Calculated properties

copper dialuminide (Cmmm) by HSE12s → density of states within about 0.2 eV of the Fermi level 0.294 states/eV per atom
BaSrPtGa (R3m) by r²SCAN → density of states within about 0.2 eV of the Fermi level 0.973 states/eV per atom, mean Fermi velocity 3.054 10⁵ m/s, Drude plasma energy (mean over directions) 3.309 eV, Drude plasma energy (in the basal plane) 3.676 eV, Drude plasma energy (along c) 2.414 eV, resistivity times mean free path, ρλ (mean over directions) 17.82 10⁻¹⁶ Ω m²
YPtAuAg (I-4m2), +1% uniaxial strain along [001] by LDA → density of states within about 0.2 eV of the Fermi level 0.302 states/eV per atom, mean Fermi velocity 6.473 10⁵ m/s, energy relative to the unstrained cell 0.711 meV/atom, uniaxial stress, positive in tension 1.385 GPa
Mn8CN (Fm-3m) by HSE06 → density of states within about 0.2 eV of the Fermi level 0.484 states/eV per atom, spin polarisation near the Fermi level -76.82 %, elastic constant C11 92.09 GPa, elastic constant C12 100.3 GPa, elastic constant C44 66.34 GPa, largest spin moment on one atom 4.309 μB